First-principles data

compound  space group  theory  compression modulus [GPa]
RbFeCO$_6$Se  R3  r2SCAN+U+rVV10  48